When an H atom (neighbours Ga at 1.58 Å (which has 3 O), Zn at 1.67 Å (3 O); nearest O at 2.27 and 2.65 Å) at an O vacancy holding one H (charge -1; as H on metal; the missing O was bonded to 1 In, 2 Ga and 1 Zn; nearest metals Ga at 1.7 Å, Zn at 2.1 Å, In at 2.3 Å, Ga at 2.6 Å and Ga at 3.4 Å) in non-crystalline In–Ga–Zn oxide with [In]:[Ga]:[Zn] = 1:4:1 is calculated with HSE06 on r2SCAN geometries (remark: such values missed their lab check, which had only other elements; a learned potential made the glass; metals trap two of the electrons, and in HSE06 such forms are almost never as stable as charge +1; includes a lasting rearrangement of the glass), the quadrupole coupling C_Q of ²H is 0.108 MHz and the field-gradient asymmetry η is 0.14.
When the reaction Sn(SCH3)4* → Sn vacancy + Sn(SCH3)4(g) at a top Sn atom (originally bonded to 6 F) on SnF4(001) slab (1.65 nm² cell) is calculated with r2SCAN+rVV10 (remark: not checked against measurements; a state may be metastable), the desorption energy of the etch product is 3.80 eV.